r²SCAN+rVV10 gives CoB(001) [Pnma]/LaYO3(110) [Pnma] (remark: this method failed a lab check: work of separation) a work of interfacial separation of 1.88 J/m2.